Calculated properties

MACE-MPA-0 (machine-learned potential) run on HfO6Sr2Zr (I4/m) finished: formation enthalpy = -3.47 eV atom⁻¹
PBE+D3(BJ) run on SSe3W2 (Pmn21), biaxial ε∥ = -1.5%, (001) plane (remark: doubtful) finished: me* = 0.41 m₀
PBE+D3(BJ) run on Mo3S5Se3W (Cm), biaxial ε∥ = +1.5%, (100) plane finished: longest S–X distance (X = first-shell neighbor) = 2.428 Å, out-of-plane strain ε⊥ for the (100) orientation = -0.527 %
r2SCAN run on La3Pb (Pm-3m) finished: B0 = 42 GPa